Computed values

crystal; space group; theory; heat of formation [eV/atom]
ordered Hf0.5Ti1.5B2C; R3m; r²SCAN; -1.03